At the HSE06 with spin–orbit coupling level, holes in Sr3Ta2O8 (C2/c) (remark: The holes are so heavy that they may hop rather than move in bands, which the calculation assumes) shows a highest power factor over relaxation time (300 K) of 6.9 ×10¹⁰ W/(m K² s), a highest power factor over relaxation time (600 K) of 7.4 ×10¹⁰ W/(m K² s) and a highest power factor over relaxation time (900 K) of 7.6 ×10¹⁰ W/(m K² s). According to r²SCAN with spin–orbit coupling, SrCdGe (Pnma) (remark: The undoped crystal's own electrons and holes change the coefficient by 10 μV/K or more up to 10²⁰ per cm³ at 300 K, up to 10²⁰ at 600 K and up to 10²¹ at 900 K, and the second set's often at heavier doping and lower temperature too. Those values, of which some even have their sign reversed, hang on the overlap, and on giving electrons and holes the same relaxation time. r2SCAN can close a real gap. HSE06 gives these bands no gap) has a undoped Seebeck coefficient with scattering by density of states (300 K) of 21 μV/K, a undoped Seebeck coefficient with scattering by density of states (600 K) of 24 μV/K and a undoped Seebeck coefficient with scattering by density of states (900 K) of 20 μV/K. At the r²SCAN level, CaNiGe2 (Cmcm) shows a thermal expansion at 300 K (a) of 20.0 ppm/K, a thermal expansion at 300 K (b) of 4.2 ppm/K and a thermal expansion at 300 K (c) of 17.4 ppm/K. According to r²SCAN, Al(SeO4)F (C2/c) (T/K = 300) has a cubic forces at classical thermal displacements percent of harmonic of 14, a four phonon percent of heat carrying phonons scattering of 19 and a tunnelling percent of conductivity of 6. At the r²SCAN+rVV10 and r²SCAN level, MgAl2Te2Se2 (P1) (remark: signs depend on the cell's orientation) shows a piezoelectric stress coefficient (e31) of -0.03 C/m², a piezoelectric stress coefficient (e32) of 0.02 C/m², a piezoelectric stress coefficient (e33) of -0.01 C/m², a piezoelectric stress coefficient (e34) of 0.04 C/m², a piezoelectric stress coefficient (e35) of 0.02 C/m² and a piezoelectric stress coefficient (e36) of -0.16 C/m². At the r²SCAN with spin–orbit coupling level, electrons in antifluorite Na2S shows a highest power factor over relaxation time (300 K) of 2.3 ×10¹⁰ W/(m K² s), a highest power factor over relaxation time (600 K) of 6.3 ×10¹⁰ W/(m K² s) and a highest power factor over relaxation time (900 K) of 11 ×10¹⁰ W/(m K² s). At the r²SCAN with spin–orbit coupling level, electrons in Ta3S5 (P1) (remark: The undoped crystal's own electrons and holes change the coefficient by 10 μV/K or more up to 10²⁰ per cm³ at 300 K, up to 10²¹ at 600 K and up to 10²¹ at 900 K, and the second set's often at heavier doping and lower temperature too. Those values, of which some even have their sign reversed, hang on the overlap, and on giving electrons and holes the same relaxation time. r2SCAN can close a real gap. HSE06 gives these bands no gap) shows a Seebeck coefficient at 600 K (doping 1e+18 per cm³) of 22 μV/K, a Seebeck coefficient at 600 K (doping 1e+19 per cm³) of 18 μV/K, a Seebeck coefficient at 600 K (doping 1e+20 per cm³) of -18 μV/K and a Seebeck coefficient at 600 K (doping 1e+21 per cm³) of -59 μV/K. At the r²SCAN+rVV10 level, BaGeS2 (P21/c) (T/K = 600) shows a frequency below which heat is carried (50%) of 43 cm-1 and a frequency below which heat is carried (90%) of 138 cm-1.